Simulation summary

Q: What does r²SCAN+rVV10 give for a t-Hf0.5Zr0.5O2 (112) slab in vacuum (P42/nmc, 8 cation layers) (3 NH-for-O substitution(s) per 37 Å² surface cell on each side, layer-by-layer Hf/Zr ordering, indices of the 3.6 × 3.6 × 5.2 Å bulk cell) (remark: not checked against measurements; rough, as the bare film leaves this phase)?
A: The energy change from the bare film (per O replaced by NH, taking up NH3 and giving off H2O, negative if favorable) is 1.005 eV.

Task: estimate the PBEsol on r²SCAN+rVV10 geometries result for a t-HfO2 (100) slab in vacuum (P42/nmc, 8 cation layers) (top and bottom surfaces each with 3 O swapped for as many NH per 37 Å², Miller indices of the 3.6 × 3.6 × 5.2 Å cell) (remark: not checked against measurements; it may have no barrier to the lower form; rough, as the bare film leaves this phase; only metastable).
Answer: energy change from the bare film (per O replaced by NH, taking up NH3 and giving off H2O, negative if favorable) 1.048 eV

Task: estimate the one-shot HSE06 on r²SCAN+rVV10 orbitals and geometries result for a substrate-free ZrO2 film with a thickness of 4 cation layers, cut parallel to the (001) plane of the polar Pca21 crystal (polar along c, 1×2 lateral cell, O²⁻ excess on the positive face and equal deficit on the negative face, each 1 per 53 Å²) (remark: not checked against measurements; it may have no barrier to the lower form; rough, as the bare film leaves this phase; only metastable).
Answer: energy change from the bare film (per pair of charges put on the faces, negative if favorable) 2.966 eV